{"compound": "Ir + Pb system (two neutral atoms in free space)", "system": "spin treatment: unrestricted, state: lowest found", "method": "scalar-relativistic r²SCAN", "twice the total spin projection (2S_z) at 0.5 Å": 1, "twice the total spin projection (2S_z) at 0.6 Å": 1, "twice the total spin projection (2S_z) at 0.7 Å": 1, "twice the total spin projection (2S_z) at 0.8 Å": 1, "twice the total spin projection (2S_z) at 0.9 Å": 1, "twice the total spin projection (2S_z) at 1 Å": 1}
{"compound": "4H-silicon carbide", "system": "defect pair of a C interstitial and a B atom occupying a Si lattice site, 4H polytype, charge -1, Cs symmetry, local vibrational mode: the 3rd highest of 3, mostly of atoms other than the defect's C and B, in a phonon gap", "method": "PBEsol at r²SCAN's lattice", "remark": "its lab check passed, but had no case like this", "harmonic vibrational frequency [cm⁻¹]": 703}
{"compound": "In-Ga-Zn oxide (amorphous, 2:1:3 metal atomic ratio)", "system": "O atom (neighbours Zn at 1.96 Å (which has 3 O), Zn at 1.97 Å (4 O), In at 2.20 Å (4 O); 2.6 Å from the defect) at an O vacancy (charge +1; the missing O was bonded to 1 In and 2 Zn; nearest metals Zn at 1.6 Å, In at 2.0 Å, Zn at 2.5 Å, Zn at 3.3 Å and Zn at 3.4 Å)", "method": "r2SCAN", "remark": "not checked against measurements; a learned potential made the glass; the structure isn't a minimum in HSE06; it may ionize in a larger cell; this form is never the stable one in HSE06", "A_iso(¹⁷O) [MHz]": -116, "¹⁷O HFC tensor principal value of least magnitude [MHz]": -94.0, "intermediate-magnitude principal value of the ¹⁷O hyperfine tensor [MHz]": -94.0, "¹⁷O HFC tensor principal value of greatest magnitude [MHz]": -158}
{"compound": "gas-phase reaction Rh2Cl2(PF3)4 → 2 RhCl(PF3)2", "method": "optB88-vdW//PBE0-D3(BJ)", "remark": "not checked against measurements", "298 K dissociation enthalpy [kJ mol⁻¹]": 208.3}
{"compound": "clean Si0.25Ge0.75(001)-(2×1) strained to Si (−3.0%)", "system": "reaction PH3(g) → PH2* + H* (dissociative adsorption) at the two atoms of one dimer (bare Si and bare Si), 2.36 nm² surface cell", "method": "RPBE//r²SCAN+rVV10", "remark": "not checked against measurements; one random arrangement of the alloy", "adsorption energy prior to reaction, negative for binding [eV]": -0.58, "energy of reaction, from isolated reactants to product [eV]": -1.60}
{"compound": "a-InGaO (In:Ga = 3:1)", "system": "In atom (bonded to 5 O; 3.92 Å from the defect) at an O vacancy holding two H (charge 0; as two H on metals; the missing O was bonded to 2 In and 2 Ga; nearest metals Ga at 2.1 Å, In at 2.1 Å, Ga at 2.2 Å, In at 2.5 Å and Ga at 3.3 Å)", "method": "r2SCAN", "remark": "not checked against measurements; a learned potential made the glass; with the core hole its sign may differ", "In 1s XPS binding energy shift (initial-state approximation) referenced to the mean of all In sites in the defect-free film [eV]": 0.15, "initial-state In 1s core-level binding energy shift relative to the same atom in the defect-free structure [eV]": -0.05}
{"compound": "non-crystalline SiO2", "system": "reaction Si-O + CH3OH → Si-OCH3 + H-O of one molecule with one Si-O bond, TS structure for a 1.63 Å scissile bond chosen as representative, where the attacked silicon has 4 O ligands and the leaving oxygen binds 2 Si at 126° to the bond", "method": "r²SCAN+rVV10", "remark": "a learned potential made the glass; the highest of 2 saddles", "imaginary frequency (rest of the glass fixed) [cm⁻¹]": 439, "interatomic distance from the attacked Si center to the leaving-group O [angstrom]": 1.86, "interatomic distance from the attacked Si center to the O of the reacting molecule [angstrom]": 1.78, "O(molecule)–H(transferred) distance [angstrom]": 1.36, "distance between the leaving O and the transferred H [angstrom]": 1.09}
{"compound": "an isolated pair of neutral Ar and Cr atoms", "system": "lowest electronic state found, the interaction energy over the bare nuclei's repulsion", "method": "scalar-relativistic r²SCAN", "remark": "not checked against measurements", "ratio of the interatomic potential to the unscreened nuclear Coulomb repulsion at 1.8 Å": 0.00109, "ratio of the interatomic potential to the unscreened nuclear Coulomb repulsion at 2 Å": 0.000559, "ratio of the interatomic potential to the unscreened nuclear Coulomb repulsion at 2.2 Å": 0.000296, "ratio of the interatomic potential to the unscreened nuclear Coulomb repulsion at 2.4 Å": 0.000164, "ratio of the interatomic potential to the unscreened nuclear Coulomb repulsion at 2.6 Å": 9.38e-05, "ratio of the interatomic potential to the unscreened nuclear Coulomb repulsion at 2.8 Å": 5.41e-05}
{"compound": "ZrO2 (polar orthorhombic Pca2₁) doped with Sc on 6.25% of the cation sublattice and charge-balanced by vacancies on 1.56% of O sites", "system": "epitaxially strained to the (111) plane of the polar phase at -3% biaxial strain, in its own lowest-energy orientation, single Zr30Sc2O63 SQS", "method": "r2SCAN", "remark": "not checked against measurements", "shortest lattice parameter of the pseudocubic cell [angstrom]": 5.027, "length of the middle pseudocubic axis [angstrom]": 5.063, "pseudocubic long-axis length [angstrom]": 5.205}
{"compound": "clean (001) surface of silicon with 2×1 periodicity", "system": "reaction Ge2H6(g) → GeH3* + GeH3* (dissociative adsorption; the two halves go to facing atoms of two dimer rows) at whichever two nearby dimer atoms give the lowest path (bare Si and bare Si), 2.36 nm² surface cell", "method": "HSE06-D3(BJ)//r²SCAN+rVV10", "remark": "not checked against measurements", "adsorption energy prior to reaction, negative for binding [eV]": -0.92, "reaction energy at the most stable site found, from separated reactants to product [eV]": -2.76}
{"compound": "baddeleyite-type hafnium dioxide", "system": "interstitial Ta, net magnetization 1 μB (q = -2), 0 μB (q = -3)", "method": "DD-r²SCAN", "remark": "one charge is never the lowest (negative U); the host also self-traps holes; such values missed their lab check", "Eem for hole capture at q = -3 (vertical, if radiative) [eV]": 5.37}
{"compound": "near-surface outward diffusion of atomic C in the Si-terminated CoSi2(111) slab", "system": "2.0 C atoms/nm², from the lowest-energy site at a depth of 2.58–5.16 Å to the lowest-energy site within 2.58 Å below the surface", "method": "rev-vdW-DF2 + harmonic transition-state theory", "remark": "not checked against measurements; the thin clean slab is slightly more stable with its upper planes slid; a whole plane shifted sideways, so it may depend on the slab's size; metastable, as a structure with a displaced host atom lies lower; the saddle leads to a state with a displaced host atom", "common logarithm of the first-order rate constant (s⁻¹) at 200 °C": 5.9, "common logarithm of the first-order rate constant (s⁻¹) at 300 °C": 7.2, "common logarithm of the first-order rate constant (s⁻¹) at 400 °C": 8.1}
{"compound": "t-HfO2:Pb (P42/nmc) with 9.38% Pb on the cation sublattice and 4.69% charge-compensating V_O on the O sublattice", "system": "relaxed lattice parameters and positions (zero stress), one Hf29Pb3O61 SQS, no configurational averaging", "method": "r²SCAN+rVV10", "remark": "not checked against measurements; the tetragonal cell is distorted, and is tetragonal only on average", "shortest lattice parameter of the pseudocubic cell [angstrom]": 5.098, "length of the middle pseudocubic axis [angstrom]": 5.104, "pseudocubic long-axis length [angstrom]": 5.164}
{"compound": "TiN(111) + 1 ML O (next-layer N sites) + 1/3 ML H (on O)", "system": "reaction O-H* + Ru(EtCp)2 → O-Ru(EtCp)* + EtCpH (Ru(EtCp)2 = bis(ethylcyclopentadienyl)ruthenium) at a full inhibitor layer of trimethoxy(propyl)silane (bound by Si(nPr)(OMe)3 + H* → SiC5H13O2* + CH4O; 1.8 per nm²), cell footprint 1.62 nm², gas pressure set to 10 Pa", "method": "transition-state theory on r²SCAN+rVV10", "remark": "not checked against measurements; an unconfirmed saddle; with estimated vibrations", "activation energy of the reaction from the adsorbed state, from the local Arrhenius slope at 250 °C [eV]": 2.74, "log10 of the prefactor of the reaction from the adsorbed state in s⁻¹ at 250 °C": 13.5, "log10 of the forward rate constant from the adsorbed state (s⁻¹) at 250 °C": -12.9, "log10 of the reaction probability at 250 °C": -24.1}
{"compound": "Be + W system (two neutral atoms in free space)", "system": "lowest-energy electronic solution found, interaction potential in units of the bare nucleus–nucleus Coulomb energy", "method": "scalar-relativistic r²SCAN", "remark": "not checked against measurements", "ratio of the interatomic potential to the unscreened nuclear Coulomb repulsion at 0.15 Å": 0.308, "ratio of the interatomic potential to the unscreened nuclear Coulomb repulsion at 0.2 Å": 0.226, "ratio of the interatomic potential to the unscreened nuclear Coulomb repulsion at 0.25 Å": 0.171, "ratio of the interatomic potential to the unscreened nuclear Coulomb repulsion at 0.3 Å": 0.134, "ratio of the interatomic potential to the unscreened nuclear Coulomb repulsion at 0.35 Å": 0.107, "ratio of the interatomic potential to the unscreened nuclear Coulomb repulsion at 0.4 Å": 0.0853}
{"compound": "CHCHCHCH(CH)O on Mo(111)", "method": "rev-vdW-DF2", "net Bader charge of the adsorbate [e]": -2.28, "work function shift on adsorption at 1 adsorbate per 1.2 nm² [eV]": -0.20, "maximum harmonic vibrational wavenumber of the adsorbate [cm⁻¹]": 2977}
{"compound": "one Rh atom on free-standing graphene with a divacancy whose 4 rim atoms are replaced by O", "system": "at the transition state for passing through", "method": "r²SCAN+rVV10", "remark": "the spin state depends on the k-mesh", "m_Hirshfeld(Rh) [μ_B]": 0.34, "total spin moment of the cell [μ_B]": 0.64}
{"compound": "gaseous B(OH2)", "system": "name: aquaboron", "method": "ωB97X-D3(BJ)", "remark": "the neutral has a lower form", "harmonic vibrational frequency of mode 1 of 6 (ascending order) [cm⁻¹]": 167, "harmonic vibrational frequency of mode 2 of 6 (ascending order) [cm⁻¹]": 348, "harmonic vibrational frequency of mode 3 of 6 (ascending order) [cm⁻¹]": 545, "harmonic vibrational frequency of mode 4 of 6 (ascending order) [cm⁻¹]": 1586, "harmonic vibrational frequency of mode 5 of 6 (ascending order) [cm⁻¹]": 3758, "harmonic vibrational frequency of mode 6 of 6 (ascending order) [cm⁻¹]": 3872}
{"compound": "Y + I system (two neutral atoms in free space)", "system": "lowest-energy state found, μ > 0 for I(δ+) polarity", "method": "scalar-relativistic r²SCAN", "electric dipole moment at an internuclear distance of 2.4 Å [D]": -1.51}
{"compound": "the aqueous cleavage of the Ge-H bond of Ge(GeH3)3-H (a cluster model of germanium) by HF", "system": "3 further explicit waters, etchant at 1 mol/L, direct path with no adduct", "method": "PBE0-D3(BJ)/SMD//B3LYP-D4", "remark": "this method missed its lab check; ωB97M-V's barriers for Ge and SiGe are far above those from measured etch rates", "Gibbs free energy barrier at 25 °C (largest rise from the reactants or any preceding minimum) [kJ mol⁻¹]": 144.3, "common logarithm of the transition-state theory (TST) rate per bond per second in 1 molar etchant at 25 °C": -12.5}
{"compound": "boron carbide", "space_group": "No. 8", "system": "H atom occupying a C lattice site, 2a site, CN = 4 (B), d_avg = 1.56 Å", "method": "DD-RSH-CAM", "remark": "this method missed its lab check", "most positive thermodynamically stable charge state [e]": 1, "minimum stable charge q_min [e]": -1}
{"compound": "In-Ga-Zn oxide (amorphous, 10:1:1 metal atomic ratio)", "system": "In atom (bonded to 5 O and 1 H; to 6 O without the defect; 2.12 Å from the defect) at an O vacancy holding one H (charge -1; as H on metal; the missing O was bonded to 4 In; nearest metals In at 1.7 Å, In at 1.9 Å, In at 2.2 Å, In at 3.1 Å and In at 3.7 Å)", "method": "LAK on r²SCAN geometries", "remark": "such values missed their lab check, which had only other elements; a learned potential made the glass; it may ionize in a larger cell; metals trap two of the electrons, and in HSE06 such forms are almost never as stable as charge +1", "¹¹⁵In nuclear quadrupole coupling constant (C_Q) [MHz]": -155}
{"compound": "W(110) (clean surface)", "system": "reaction Mo(CO)6 → Mo(CO)5* + CO* at a full inhibitor layer of 1-hexyne (bound by BuCCH → C6H9* + ½ H2; 5.4 per nm²), cell footprint 1.48 nm², gas pressure set to 10 Pa", "method": "transition-state theory on r²SCAN+rVV10", "remark": "not checked against measurements; from a constrained structure, not a true saddle; the final products' energy is unknown; with estimated vibrations", "base-10 logarithm of the per-site net rate in s⁻¹ at 150 °C, assuming no competing reactions": -51.3, "base-10 logarithm of the per-site net rate in s⁻¹ at 250 °C, assuming no competing reactions": -42.0, "base-10 logarithm of the per-site net rate in s⁻¹ at 350 °C, assuming no competing reactions": -35.6}
{"compound": "surface reaction RuO(OH)* + H* ⟶ RuO* + H2O* on the Ru(10-15) slab", "method": "RPBE//rev-vdW-DF2", "remark": "this method puts whole depositions too far uphill", "ΔE_rxn (species adsorbed separately) [eV]": 0.23}
{"compound": "dissociation of adsorbed MoNF4 into adsorbed MoNF3 and F on Mo/N-terminated β-Mo2N(001)", "method": "RPBE//rev-vdW-DF2", "remark": "this method puts whole depositions too far uphill", "ΔE_rxn (species adsorbed separately) [eV]": -0.49}
{"compound": "amorphous InGaZnO4 (a-InGaZnO4)", "system": "O atom (bonded to 1 In and 2 Ga; 2.67 Å from the defect) at an O vacancy holding one H (charge +1; as H on metal; the missing O was bonded to 1 In, 1 Ga and 1 Zn; nearest metals Zn at 2.0 Å, Ga at 2.0 Å, In at 2.5 Å, Ga at 2.7 Å and Ga at 3.1 Å)", "method": "r2SCAN", "remark": "such values missed their lab check; a learned potential made the glass", "¹⁷O NMR quadrupolar coupling parameter C_Q [MHz]": 5.46, "asymmetry ηQ of the quadrupole coupling tensor": 0.25}
{"compound": "gaseous TiCl3(OH)⁺", "system": "doublet, cation of: trichloro(hydroxo)titanium", "method": "ωB97X-D3(BJ)", "charge on the Ti atom from Hirshfeld population analysis (HPA) [e]": 0.67, "minimum Hirshfeld charge on a single Cl atom [e]": 0.02, "maximum Hirshfeld atomic charge q_max(Cl) [e]": 0.15, "Hirshfeld partial charge of the OH fragment [e]": 0.02, "net Hirshfeld spin population at the Ti site": -0.02, "lowest Hirshfeld spin population on a single Cl atom": 0.01}
{"compound": "polar orthorhombic (Pca21) Hf0.5Zr0.5O2 with S on 6.25% of the anion sites", "system": "mechanically free, single Hf16Zr16O60S4 SQS, monodomain, long axis as 1, polarization as 3, sign of P taken from the fluorite reference", "method": "r²SCAN+rVV10", "remark": "not checked against measurements", "elastic tensor component C44 [GPa]": 52, "elastic tensor component C55 [GPa]": 86, "elastic tensor component C66 [GPa]": 128}
{"compound": "bare anatase TiO2(101)", "system": "F atom (in F5Mo; bonded to Mo; F-Mo 1.81 Å; one of 2 alike) of reacted MoF6 (split into F5Mo (on O and Ti) and F (on Ti)), coverage 0.86 per nm²", "method": "PBEsol ΔSCF on r²SCAN+rVV10 geometries", "remark": "its lab check passed, but had no case like this; other products may be lower; less sure, as electrons probably drifted into a level that the hole pulls down", "fluorine 1s ionisation energy referred to the adsorbate-free surface's vacuum level after calibration against a single measured line [eV]": 691.17}
{"compound": "titanium monosilicide", "space_group": "No. 62", "system": "isolated 1.25 nm thick (001) slab, 20 atomic layers thick, both Si/Ti surface layers 1.13 Å above the subsurface Si/Ti layer as cut", "method": "r2SCAN", "remark": "not checked against measurements", "energy per atom relative to the bulk crystal at 0 K [eV/atom]": 0.296, "excess energy per unit nominal surface area at 0 K [J/m²]": 2.01}
{"compound": "180° domain boundary on (10-10) in wurtzite Al0.500Mg0.250Zr0.250N", "system": "zigzag-type IDB*, one random solid-solution snapshot, N = 216 sites", "method": "r²SCAN+rVV10", "remark": "not checked against measurements", "σDW [mJ/m²]": 149, "mean barrier for sideways motion of the flat domain wall by one step [mJ/m²]": 228}
{"compound": "dissociative ionization of gas-phase WO2Br2 by electron impact to give WO2Br⁺ + Br + 2e⁻", "method": "B2GP-PLYP-D3(BJ)//ωB97X-D3(BJ)", "remark": "not checked against measurements", "minimum energy thermochemically required for the reaction at 0 K [eV]": 13.26}